DFT results

compound  space group  system  functional  remark  result
magnesium nickel arsenide MgNi$_{4}$As$_{2}$  P4$_{2}$/mnm  (111) surface plane, no spin  r2SCAN  -  surface energy σ 1.22 J/m^2
cesium lithium copper telluride Cs$_{2}$Li$_{2}$Cu$_{2}$Te$_{3}$  I-4m2  -  HSE06+D3  -  calculated smallest direct gap 1.79 eV; bandgap calculated with spin–orbit coupling (SOC) 1.51 eV; ρ 5.58 g/cm³; energy relative to competing phases 62 meV atom⁻¹
zinc tin sulfide Zn$_{2}$SnS$_{4}$  I-4  -  HSE06  -  calculated smallest direct gap 2.63 eV; ρ 3.94 g/cm³; energy relative to competing phases 40 meV atom⁻¹
ordered MoSe$_{1.5}$S$_{0.5}$ (11-20) surface  R3m  -  r2SCAN  -  surface energy σ 1.24 J/m^2
cesium palladium carbide Cs$_{6}$Pd$_{3}$C$_{4}$  R-3  (02-21) surface plane  r2SCAN  perhaps lowered by a distortion  surface energy σ 0.37 J/m^2
Y$_{23}$Ir$_{20}$ intermetallic  P-3m1  -  LDA  -  V/N 20.0 A^3/atom
Al$_{4}$As$_{4}$BeTe  Imm2  -  r2SCAN  -  shear elastic modulus 44 GPa; Young's modulus of elasticity 110 GPa
Cd$_{2}$Li$_{4}$P$_{2}$Se  P-3m1  -  r2SCAN  -  E$_{form}$ -0.82 eV atom⁻¹